Compound, Functional, Remark, Bond dissociation enthalpy (BDE) at 298 K [kJ mol⁻¹]
gas-phase reaction PtF → Pt + F, CCSD(T)//PBE0-D3(BJ), not checked against measurements; spin-orbit coupling is treated only roughly; a ground state's spin is unsure, 290.0